Crystal, Case, Method, Fe-C distance (center to ligand) [Å], Fe-N distance (center to ligand) [Å], Smallest C-Fe-C angle [degrees], Largest C-Fe-C angle [degrees], C-Fe-N angle [degrees]
gaseous Fe(CO)4(N2)⁺, "doublet, cation of: tetracarbonyl(dinitrogen)iron", ωB97X-D3(BJ), 1.899, 2.155, 90, 171, 94